Computed values

When neutral Sb_{Ga} in ordered In₀.₅Ga₀.₂₅Al₀.₂₅Sb in No. 115 (32-atom supercell, elemental reference states) is calculated with GGA-PBEsol (remark: doubtful), the formation enthalpy is 1.26 eV.
When Mo₃SeS₅ in No. 8 is calculated with GFN1-xTB (tight binding) (remark: doubtful: it relaxed to a cell whose proportions differ from the given one's by over 8%), the directionally averaged hole effective mass (harmonic mean) is 1.074 m_0, the Voigt–Reuss–Hill shear modulus is 26.64 GPa, the VRH-averaged elastic modulus E is 68.27 GPa, the ω_max(Γ) of the simulation cell is 390.9 cm⁻¹ and the mixing enthalpy with respect to R3m MoSe₂ and R3m MoS₂ is -13.22 meV atom⁻¹.